First-principles data

When V3Cr8Al in P3m1 is calculated with r²SCAN, the V-3d N(E_F) per eV per V atom is 0.59, the Cr-3d N(E_F) per eV per Cr atom is 0.60 and the Al-3p N(E_F) per eV per Al atom is 0.071.
We ran r²SCAN on cubic HfCr4Al in F-43m and found that its Hf-5d N(E_F) per eV per Hf atom is 1.16, its Cr-3d N(E_F) per eV per Cr atom is 1.02 and its Al-3p N(E_F) per eV per Al atom is 0.24.
When hexagonal Ba2LaAg6 in P6/mmm is calculated with r²SCAN, the Ba-5d N(E_F) per eV per Ba atom is 0.88, the La-5d N(E_F) per eV per La atom is 1.73, the La-4f N(E_F) per eV per La atom is 0.20 and the Ag-4d N(E_F) per eV per Ag atom is 0.034.
We ran r²SCAN on tetragonal Ti5Ir4In in P4/mmm and found that its Ti-3d N(E_F) per eV per Ti atom is 0.82, its Ir-5d N(E_F) per eV per Ir atom is 0.25, its In-5s N(E_F) per eV per In atom is 0.023 and its In-5p N(E_F) per eV per In atom is 0.15.